Simulation summary

At the r2SCAN level, tetragonal MnPd<sub>5</sub>Ag<sub>2</sub> (space group I4/mmm) shows an average interband ε₂ between 800 and 2500 nm of 33.
According to r2SCAN, beta1-Cu3Al (space group Fm-3m) has an average interband ε₂ between 800 and 2500 nm of 0.41.